Simulation summary

tetragonal Na₂ZnSnSe₄ in I-42m, #121, ordered I-42m structure with 33% unlike-atom pairs by HSE → ΔE relative to the I-42m ordered structure (100% unlike pairs) 62.53 meV/atom